First-principles data

With r2SCAN+rVV10, we obtain for K2Li2Be3F10 in P21212 a lowest optical phonon frequency ω_opt(Γ) of 50 1/cm and a highest Γ-point phonon frequency including LO–TO splitting of 982 1/cm.
With r2SCAN+rVV10, we obtain for Rb2MoSe4 in P2_1/m a lowest optical phonon frequency ω_opt(Γ) of 32 1/cm and a highest Γ-point phonon frequency including LO–TO splitting of 365 1/cm.
Calculations on TaH2 in P63mc with GGA-PBEsol yield a lowest optical phonon frequency ω_opt(Γ) of 117 1/cm, a maximum zone-center phonon frequency without the nonanalytic correction of 1532 1/cm and a frequency of H vibrating in phase with its periodic images of 1252 1/cm.
With r2SCAN+rVV10, we obtain for Na3TlF6 in R3 a lowest optical phonon frequency ω_opt(Γ) of 125 1/cm and a highest Γ-point phonon frequency including LO–TO splitting of 469 1/cm.
Calculations on NaSbB6O12 in P-3 with r2SCAN+rVV10 yield a lowest optical phonon frequency ω_opt(Γ) of 85 1/cm and a highest Γ-point phonon frequency including LO–TO splitting of 1524 1/cm.
With r2SCAN+rVV10, we obtain for thortveitite (scandium pyrosilicate) a lowest optical phonon frequency ω_opt(Γ) of 137 1/cm and a highest Γ-point phonon frequency including LO–TO splitting of 1230 1/cm.
With r2SCAN+rVV10, we obtain for K2AgBiCl6 in R3 a lowest optical phonon frequency ω_opt(Γ) of 41 1/cm and a highest Γ-point phonon frequency including LO–TO splitting of 272 1/cm.
Calculations on K2TlCl3 in Cmmm with r2SCAN+rVV10 yield a lowest optical phonon frequency ω_opt(Γ) of 20 1/cm and a highest Γ-point phonon frequency including LO–TO splitting of 203 1/cm.
With r2SCAN+rVV10, we obtain for YBi2S4Br in C2/m a lowest optical phonon frequency ω_opt(Γ) of 39 1/cm, a highest Γ-point phonon frequency including LO–TO splitting of 304 1/cm and an average polar-mode frequency ⟨ω⟩ of 56 1/cm.
With r2SCAN+rVV10, we obtain for Ca3BiF4 in P4/mmm a lowest optical phonon frequency ω_opt(Γ) of 73 1/cm and a maximum zone-center phonon frequency without the nonanalytic correction of 428 1/cm.
Calculations on CuAl2Ge2As5 in C2 with r2SCAN+rVV10 yield a lowest optical phonon frequency ω_opt(Γ) of 91 1/cm and a highest Γ-point phonon frequency including LO–TO splitting of 374 1/cm.
With r2SCAN+rVV10, we obtain for CsBaSb in Pnma a lowest optical phonon frequency ω_opt(Γ) of 36 1/cm and a highest Γ-point phonon frequency including LO–TO splitting of 132 1/cm.
Calculations on TiSn6F16 in C2/c with r2SCAN+rVV10 yield a lowest optical phonon frequency ω_opt(Γ) of 14 1/cm, a highest Γ-point phonon frequency including LO–TO splitting of 615 1/cm and a smallest principal static dielectric constant of 16.48.
With r2SCAN+rVV10, we obtain for KLaTe2 in R-3m a lowest optical phonon frequency ω_opt(Γ) of 89 1/cm and a highest Γ-point phonon frequency including LO–TO splitting of 165 1/cm.
Calculations on LiAuSe in Cmcm with r2SCAN+rVV10 yield a lowest optical phonon frequency ω_opt(Γ) of 30 1/cm and a highest Γ-point phonon frequency including LO–TO splitting of 439 1/cm.